Calculated properties

Formula & Symmetry & System & Theory & WGP ER (λ = 288 nm) [dB] & WGP transmission T (λ = 288 nm) [%] \\
\hline
HgTiS2 & R-3m & gap: HSE06, wavelength: 288, period: 100, width: 30, height: 150 & Meep, on r2SCAN+rVV10 & 30.1 & 53 \\